Computed values

- amorphous InGaZnO4 of low density (5.53 g/cm³), In atom (with a share of the trapped electrons; neighbours O at 2.16, 2.19 and 2.21 Å; nearest metal Zn at 2.99 Å; 2.16 Å from the defect) at an O vacancy holding one H (charge -1; as H on metal; the missing O was bonded to 1 In, 1 Ga and 2 Zn; nearest metals Ga at 1.9 Å, Zn at 2.0 Å, In at 2.2 Å, Zn at 2.7 Å and Ga at 3.5 Å): LAK ΔSCF on r2SCAN geometries (remark: not checked against measurements; a learned potential made the glass; it may ionize in a larger cell; metals trap two of the electrons, and in HSE06 such forms are almost never as stable as charge +1; without the cell's charged background, about 0.2 eV higher per unit of positive charge) In 3d XPS binding energy shift vs. the mean over In atoms in the defect-free film -1.02 eV